DFT results

reconstructed amorphous Al2O3 with OH, recoil ejection of OH from the surface, single trajectory, recoil energy 7.591 eV, whole OH group kicked along the outward surface normal, 1 O–Al bond to the surface, group's O atom 0.41 Å below the topmost atom, 1.11 nm² cell, 0 K by r2SCAN molecular dynamics (remark: a learned potential made the glass) → local moment μ(OH) (within atomic spheres, t = 5.96 fs) 0.00 μB, local moment μ(OH) (within atomic spheres, t = 12.73 fs) 0.00 μB, local moment μ(OH) (within atomic spheres, t = 20.79 fs) 0.00 μB, local moment μ(OH) (within atomic spheres, t = 29.79 fs) 0.37 μB, local moment μ(OH) (within atomic spheres, t = 43.29 fs) 0.54 μB, local moment μ(OH) (within atomic spheres, t = 58.29 fs) 0.60 μB